DFT results

We ran r2SCAN ΔSCF on an O atom (of a hydroxyl; neighbours Ga at 2.08 Å (which has 6 O), Zn at 2.08 Å (3 O), Ga at 2.18 Å (5 O); H at 0.997 Å; 1.0 Å from the defect) at interstitial H (charge -1; as a hydroxyl; nearest metals Zn at 2.2 Å, Ga at 2.6 Å, Ga at 2.7 Å, Ga at 2.8 Å and Ga at 2.9 Å) in gallium zinc oxide (amorphous, 5 Ga per 1 Zn) (remark: a learned potential made the glass; metals trap two of the electrons; includes a lasting rearrangement of the glass; without the cell's charged background, about 0.2 eV higher per unit of positive charge) and found that its oxygen 1s core-level binding energy minus its mean value in the film without defects is 0.32 eV.
We ran HSE06 ΔSCF on r2SCAN+rVV10 geometries on an O atom (bonded to H and C, and to Hf of the surface; donating an H bond to O) of intact adsorbed CF3COOH on pristine monoclinic HfO₂(1̄11) (surface coverage 0.76 nm⁻²) (remark: not checked against measurements; at best metastable, as a reacted form is lower; a bond of the surface opens) and found that its change in oxygen 1s binding energy from that of oxygen bonded to hydrogen and carbon in CF₃COOH vapor is -3.28 eV.
We ran r2SCAN ΔSCF on HSE06 geometries on an O atom (bonded to 2 Si at 1.62 to 1.65 Å with an angle of 119°; 5.2 Å from the defect's centre; 1.2 Å into the amorphous SiO2 from the interface) at an O vacancy (charge -2; 2.5 Å into the monoclinic HfO2 from the interface) in a stack of monoclinic HfO2(001) on amorphous SiO2 (remark: atoms' shifts narrowly missed their lab check; one small model of the interface; includes this model's interface dipole) and found that its ΔBE of O 1s (reference: mean line inside monoclinic HfO₂, defect absent) is 0.90 eV.
When a Se_O center in monoclinic zirconium dioxide [P2₁/c, no. 14] (charge +2, on the O site with 3 Zr at 2.05 to 2.16 Å, atom: O with 1 Se at 1.92 Å and 3 Zr at 2.21 to 2.24 Å, 1.9 Å from the defect) is calculated with PBEsol ΔSCF on r2SCAN geometries (remark: such values missed their lab check), the O 1s core-level shift relative to the same site in the perfect crystal is 1.33 eV and the O 1s core-level shift with respect to the site-averaged pristine bulk value is 1.11 eV.
We ran HSE06 ΔSCF on r2SCAN+rVV10 geometries on an O atom (in C3H9O4Si; bonded to H and O; donating an H bond to O) of the adsorbed product of the step O-SiHMe(OEt)* + O3 → O-SiMe(OEt)(OOOH)* (earlier: SiHMe(OEt)2 binds at O-H and loses OEt as EtOH) on α-cristobalite SiO2(101) with 4.9 single silanols per nm² (coverage 0.61 per nm²) (remark: not checked against measurements; the product may have lower forms; less sure, as electrons probably drifted into a level that the hole pulls down) and found that its O 1s BE shift (reference: O attached to O in O₃ vapor) is -1.97 eV.
When an O atom (bonded to 3 Hf at 1.97 to 2.27 Å; 2.7 Å from the defect's centre; 1.2 Å into the amorphous HfO2 from the SiO2/HfO2 interface nearest the channel's upper face) at an O vacancy (charge +2; 0.9 Å into the amorphous HfO2 from the SiO2/HfO2 interface nearest the channel's upper face) in a stack of HfO₂/SiO₂ on a (110)-oriented silicon substrate is calculated with HSE06 ΔSCF (remark: atoms' shifts narrowly missed their lab check; one small model of the interface; includes a wider rearrangement of the stack; includes this model's interface dipole), the O 1s XPS peak shift on the binding-energy scale, measured from the mean position inside the defect-free amorphous SiO₂ covering the top of the channel is -0.67 eV.
We ran HSE06 ΔSCF on an O atom (bonded to 3 Zn at 1.96 to 2.04 Å and 1 In at 2.14 Å; 2.9 Å from the defect's centre; 2.8 Å into the amorphous InGaZn4O7 from the interface) at an O vacancy with added N (charge 0; spin moment 1 μB; 2.2 Å into the amorphous InGaZn4O7 from the interface) in a stack of Al₂O₃ on InGaZn₄O₇ (both amorphous) (remark: atoms' shifts narrowly missed their lab check; one small model of the interface; the mean of any spin-split line) and found that its O 1s core-level shift with respect to the mean binding energy in the interior of a-InGaZn₄O₇ without the defect is -0.51 eV.
We ran HSE06 ΔSCF on r2SCAN geometries on an O atom (neighbours Ga at 1.81 Å (which has 4 O), Zn at 1.99 Å (4 O), In at 2.26 Å (5 O); 2.53 Å from the defect) at an O vacancy holding two H (charge 0; as two H on metals; the missing O was bonded to 1 In, 1 Ga and 1 Zn; nearest metals Zn at 2.1 Å, Ga at 2.2 Å, In at 2.6 Å, Ga at 2.8 Å and Zn at 3.1 Å) in amorphous In-Ga-Zn-O (In:Ga:Zn = 1:4:1) (remark: not checked against measurements; a learned potential made the glass) and found that its oxygen 1s core-level binding energy minus its mean value in the film without defects is -0.76 eV.
We ran HSE06 ΔSCF on an O atom (bonded to 1 B at 1.36 Å and 1 Si at 1.63 Å with an angle of 141°; bonded to the added B; 1.7 Å into the amorphous SiO2 from the interface) at a Si dangling bond (backed by two O and one Si) with B in place of the Si (charge 0; 1.1 Å into the amorphous SiO2 from the interface) in a stack of SiO2 on Si0.75Ge0.25(110) strained to Si (remark: atoms' shifts narrowly missed their lab check; one small model of the interface) and found that its O 1s core-level shift with respect to the mean binding energy in the interior of a-SiO₂ without the defect is -0.35 eV.
When an O atom (bonded to 1 P at 1.59 Å and 1 Si at 1.60 Å with an angle of 166°; bonded to the added P; 4.0 Å into the amorphous SiO2 from the interface) at a Si dangling bond (backed by three O) with P in place of the Si (charge 0; 4.3 Å into the amorphous SiO2 from the interface) in a stack of (110)Si/SiO₂ structure is calculated with HSE06 ΔSCF (remark: atoms' shifts narrowly missed their lab check; one small model of the interface), the XPS binding-energy shift of O 1s from the same atom's defect-free value is 0.02 eV.
When a surface O atom (bonded to 2 La, and to Zr of the adsorbate; 0.2 Å below the adsorbate-free surface's top heavy atom; one of 2 alike) beside the adsorbed product of the step O-H* + O-Zr(NEtMe)3* → (O)2Zr(NEtMe)2* + HNEtMe (earlier: Zr(NEtMe)4 binds at O-H and loses NEtMe as HNEtMe) on hydroxylated hexagonal La2O3(0001), with 10.0 OH per nm² (coverage 0.83 per nm²) is calculated with PBEsol ΔSCF on r2SCAN+rVV10 geometries (remark: its lab check passed, but had no case like this; one of several forms of this termination; the surface is metastable, as it has a lower form; the substrate's O line converged slowly; the product may have lower forms; a little less sure, as it converged slowly), the O 1s core-level shift with respect to the substrate line is 0.28 eV.
We ran r2SCAN ΔSCF on an O atom (neighbours Ga at 1.88 Å (which has 4 O), Zn at 1.97 Å (4 O), In at 2.05 Å (5 O); 2.72 Å from the defect) at an O vacancy (charge 0; the missing O was bonded to 1 In and 2 Ga; nearest metals Ga at 1.5 Å, In at 1.9 Å, Ga at 2.2 Å, Ga at 3.4 Å and Ga at 3.5 Å) in amorphous In-Ga-Zn oxide (In:Ga:Zn = 3:2:1) (remark: not checked against measurements; a learned potential made the glass) and found that its oxygen 1s core-level binding energy minus its mean value in the film without defects is 0.05 eV.